DFT results

r2SCAN meta-GGA predicts that BaSi(PO4)2 (space group C2/m) (at 600 K) has a median phonon group velocity (heat-carrying modes, minimum-κ direction) of 2.4 km/s and a τ_median of heat carriers along the axis of smallest κ of 4.4 ps. r2SCAN+rVV10 predicts that AgAuS₂ (space group C2/m) (evaluated at temperature T = 300 K) has a median group velocity of heat-carrying phonons along the direction of highest thermal conductivity of 1.8 km/s and a median lifetime of heat-carrying phonons along the direction of highest thermal conductivity of 5.3 ps. r2SCAN+rVV10 predicts that CoFeS₂ (space group Aem2) (evaluated at temperature T = 600 K) has a median group velocity of heat-carrying phonons along the direction of highest thermal conductivity of 2.2 km/s and a median lifetime of heat-carrying phonons along the direction of highest thermal conductivity of 8.8 ps. r2SCAN meta-GGA gives EuBi₂O₄Br (space group P4/mmm) (evaluated at temperature T = 300 K) a median group velocity of heat-carrying phonons along the direction of highest thermal conductivity of 1.9 km/s and a median lifetime of heat-carrying phonons along the direction of highest thermal conductivity of 17 ps.